Q: What does PBE give for a neutral H vacancy defect (next to 1 Ce, 10 H and 3 Y) in Y2CeH9 (P-3m1, trigonal) (36-atom cell, chemical potentials of the pure elements) (remark: doubtful: it includes the strain energy of another functional's geometry)?
A: The defect formation energy is -0.03 eV.

Task: estimate the PET-OMAD-S (machine-learned potential) result for a neutral Si-on-C antisite (site 1 of 3) in Si3C (P3m1, trigonal) (36-atom supercell, C-rich conditions).
Answer: defect formation energy -0.55 eV

Task: estimate the r²SCAN+D3(BJ) result for a neutral Sb-on-As antisite (site 4 of 4) in Ga3Al2As4Sb (R3m, rhombohedral) (30-atom cell, chemical potentials of the pure elements) (remark: doubtful: it includes the strain energy of another functional's geometry).
Answer: defect formation energy 0.80 eV

Task: estimate the BLYP result for a neutral Ge-on-Mo antisite (site 2 of 2) in W2Mo2GeSi7 (Pm, monoclinic) (24-atom cell, chemical potentials of the pure elements) (remark: doubtful: it includes the strain energy of another functional's geometry).
Answer: defect formation energy 6.05 eV

Task: estimate the MACE-MPA-0 (machine-learned potential) result for a neutral Te vacancy defect (next to 3 Bi, 2 Sb and 1 Sc) in a sheet of Bi2ScSbSe2Te4 (20-atom cell, chemical potentials of the pure elements).
Answer: defect formation energy 1.77 eV

Task: estimate the PBEsol+D3(BJ) result for a neutral Te-on-Hg antisite in CdHgTe2 (R3m, rhombohedral) (28-atom cell, chemical potentials of the pure elements) (remark: doubtful: it includes the strain energy of another functional's geometry).
Answer: defect formation energy 1.52 eV

Task: estimate the PET-MAD-S 1.6 (machine-learned potential) result for a neutral S-on-W antisite in WMoSTe3 (P3m1, trigonal) (24-atom cell, chemical potentials of the pure elements) (remark: doubtful: it includes the strain energy of another functional's geometry).
Answer: defect formation energy 4.16 eV

Task: estimate the MACE-MPA-0 (machine-learned potential) result for a neutral B-on-Al antisite in AlBN2 (P3m1) (36-atom cell, from the pure elements).
Answer: defect formation energy 0.25 eV

Q: What does PBEsol+D3 give for the neutral Li self-interstitial in LiInO2 (P4/nmm, tetragonal) (+1.5% biaxial strain in the (001) plane of the ordered structure, 32-atom supercell, referenced to the pure elements) (remark: doubtful: it includes the strain energy of another functional's geometry)?
A: The defect formation energy is -1.47 eV.

Task: estimate the MACE-MPA-0 (machine-learned potential) result for the neutral S self-interstitial in Pb7S2Te5 (C2/m, monoclinic) (42-atom cell, chemical potentials of the pure elements).
Answer: defect formation energy 0.78 eV

Q: What does SevenNet-0 (machine-learned potential) give for a neutral Ge-on-Sn antisite (site 1 of 2) in Sn3GeO8 (P2/m, monoclinic) (24-atom cell, chemical potentials of the pure elements)?
A: The defect formation energy is 0.41 eV.

Q: What does PBE give for a neutral Si-on-Ge antisite (site 1 of 4) in SiGe (Pm, monoclinic) (32-atom supercell, Ge-rich conditions)?
A: The defect formation energy is -0.06 eV.